First-principles data

Cu6Ca2P5 (space group I4/mmm)
functional: r2SCAN
crystallographic density D_x: 5.26 g cm⁻³
signed distance to the hull of all other phases (positive above): 1 meV per atom
atomization energy per atom: 3.97 eV atom⁻¹
DOS at the Fermi level: 0.17 per eV per atom

Tb3ThC2 (space group R-3m)
functional: r2SCAN+rVV10
crystallographic density D_x: 8.62 g cm⁻³
signed distance to the hull of all other phases (positive above): 15 meV per atom
DOS at the Fermi level: 0.58 per eV per atom